Simulation summary

Calculations on LiAuS (P6₃/mmc, No. 194) with HSEsol yield a calculated smallest direct gap of 0.212 eV.
With LDA+U, we obtain for Pb2ZrTiO6 (P4/mcc) (remark: doubtful: it includes the strain energy of another functional's geometry) an energy relative to the I4/m order of 12.74 meV/atom.
With PBE, we obtain for TiSiO4 (Pmma) a bulk modulus of 112 GPa.
With LDA, we obtain for Y2ScInN4 (C2/m) (+1.2% uniaxial strain along [001]) an energy relative to the unstrained cell of 1.586 meV/atom and a uniaxial stress, positive in tension of 3.292 GPa.